Crystal	Space group	Case	Theory	Remark	Result	experimental value
Ga3Al3NAs5	Pm	neutral As vacancy (site 4 of 5), 24-atom cell	HSE06	-	DOS within ~0.4 eV of E$_{F}$ 0.088 states/eV per atom	-
AuCu$_{2}$SbS$_{4}$	I$\bar{4}$2m	Au-site Mg, 1 out of 4	PBEsol	-	DOS within ~0.4 eV of E$_{F}$ 0.339 states/eV per atom	-
L12 Fe3Pt	Pm-3m	-	PBEsol	-	DOS within ~0.4 eV of E$_{F}$ 1.244 states/eV per atom; spin polarization near E$_{F}$ -25.95 %; max. atomic spin moment m$_{s}$ 2.620 μ_B	ordered moment 2.7 μB (ordered fcc, for Fe)
Y8SiAs4S3	R-3m	Sb substituting for As (site 1 of 2), 1 in 8	r2SCAN	-	DOS within ~0.4 eV of E$_{F}$ 0.229 states/eV per atom	-
Ni3AuInBi	P3m1	Cd substituting for In, 1 in 6	r2SCAN	-	DOS within ~0.4 eV of E$_{F}$ 0.567 states/eV per atom	-
LaCuIn	P31m	In-site Ga, 1 out of 9	HSE06	-	DOS within ~0.4 eV of E$_{F}$ 0.514 states/eV per atom	-
Ba3ScTa2O9	P-3m1	N substituting for O (next to 2 Ta), 1 in 18	vdW-DF2	-	DOS within ~0.4 eV of E$_{F}$ 0.175 states/eV per atom	-
ordered Hf$_{0.5}$Zr$_{0.5}$TaSe$_{4}$	Cm	Ta-site vanadium (site 2 of 2), 1 out of 4	r2SCAN	-	DOS within ~0.4 eV of E$_{F}$ 0.321 states/eV per atom; spin polarization near E$_{F}$ 25.19 %; net spin magnetic moment per cell 2.228 μ_B; max. atomic spin moment m$_{s}$ 1.951 μ_B	-
FeSi	Pm-3m	Pb substituting for Si, 1 in 16	r²SCAN-L	doubtful: the average over energy may be far from the value at the Fermi level itself, and can even change the other way	DOS within ~0.4 eV of E$_{F}$ 0.537 states/eV per atom	-
4Hb-TaS$_{2}$	-	S-site N (site 1 of 2), 1 out of 24	r²SCAN+D3(BJ)-ATM+SOC	-	DOS within ~0.4 eV of E$_{F}$ 0.508 states/eV per atom	-
V$_{6}$FeIr	Pm$\bar{3}$	-	r2SCAN	-	DOS within ~0.4 eV of E$_{F}$ 0.716 states/eV per atom	-
Ag$_{3}$Sn	P6$_{3}$/mmc	neutral interstitial N atom, 24-atom simulation cell	AM05	-	DOS within ~0.4 eV of E$_{F}$ 0.291 states/eV per atom	-
VPd$_{5}$Au$_{2}$	I4/mmm	-	r²SCAN+D3(BJ)	doubtful: a missing or small moment may come from starting with too little spin, or none	DOS within ~0.4 eV of E$_{F}$ 0.789 states/eV per atom	-
NbNiB	P-62m	-	PBEsol	doubtful: the average over energy may be far from the value at the Fermi level itself, and can even change the other way	DOS within ~0.4 eV of E$_{F}$ 0.583 states/eV per atom	-
YNi$_{3}$Cu$_{9}$	P$\bar{1}$	Ni-site Pd (next to 8 Cu and 2 Ni), 1 out of 6	r²SCAN+rVV10	-	DOS within ~0.4 eV of E$_{F}$ 0.478 states/eV per atom	-
CaPdAs$_{2}$	P2$_{1}$/m	-	BEEF-vdW	-	DOS within ~0.4 eV of E$_{F}$ 0.352 states/eV per atom	-
Pt5Se9Te	P3m1	-	HSE12	-	DOS within ~0.4 eV of E$_{F}$ 0.153 states/eV per atom	-
ordered Mg$_{2.5}$Zn$_{0.5}$Ga	P6$_{3}$/mmc	Zn-site In, 1 out of 6	HSE06	doubtful	DOS within ~0.4 eV of E$_{F}$ 0.235 states/eV per atom	-
MoFe2Pt3	P4/mmm	-	PBEsol	-	DOS within ~0.4 eV of E$_{F}$ 0.776 states/eV per atom; spin polarization near E$_{F}$ -21.39 %; max. atomic spin moment m$_{s}$ 2.880 μ_B	-
ZrMo2N3	P63/mcm	neutral N vacancy, 36-atom cell	SCAN+rVV10	-	DOS within ~0.4 eV of E$_{F}$ 0.448 states/eV per atom	-
MnFe2Si	Fm-3m	Be substituting for Mn, 1 in 8	r2SCAN	-	DOS within ~0.4 eV of E$_{F}$ 0.750 states/eV per atom; spin polarization near E$_{F}$ 54.92 %; net spin magnetic moment per cell 27.19 μ_B; max. atomic spin moment m$_{s}$ 2.845 μ_B	-
Hf3GaC2	P63/mmc	neutral N interstitial, 36-atom cell	r2SCAN	-	DOS within ~0.4 eV of E$_{F}$ 0.236 states/eV per atom	-
In$_{3}$N$_{2}$As	P3m1	N-site C (site 1 of 2), 1 out of 8	r²SCAN+D3(BJ)-ATM	-	DOS within ~0.4 eV of E$_{F}$ 0.108 states/eV per atom	-
Y$_{8}$Ru	P$\bar{6}$2m	neutral vacancy on the Y sublattice (11-fold site), 27-atom simulation cell	PBEsol	-	DOS within ~0.4 eV of E$_{F}$ 1.296 states/eV per atom	-